Computed values

r²SCAN gives an O atom (bonded to 3 In and 1 Ga; 2.75 Å from the defect) at an O vacancy holding one H (charge +1; as H on metal; the missing O was bonded to 2 In, 1 Ga and 1 Zn; nearest metals Ga at 1.8 Å, In at 2.2 Å, In at 2.6 Å, Zn at 3.6 Å and Zn at 3.7 Å) in a-InGaZnO<sub>4</sub> (low density, 5.53 g/cc) (remark: such values missed their lab check; a learned potential made the glass; includes a lasting rearrangement of the glass) a ¹⁷O NMR quadrupolar coupling parameter C_Q of -2.58 MHz and a quadrupole asymmetry parameter η of 0.29. rev-vdW-DF2 predicts that an ordered monolayer of the aminosilane C16H21NSi (O-H* + R-SiMe2(NMe2) → O-SiMe2R* + HNMe2, R = biphenyl-4-yl) on hydroxylated α-quartz SiO<sub>2</sub>(0001) (9.7 geminal silanols/nm²) (molecular coverage 3.25 nm⁻², 2 per periodic cell) has an average number of bonds to the surface of 1 per molecule and a mean molecule–substrate silicon–oxygen bond distance of 1.71 Å.